Calculated properties

Fe7Ge4 (P-6m2, No. 187), -1% biaxial strain in the (11-20) plane / GGA-PBE / computed E_gap 0.00 eV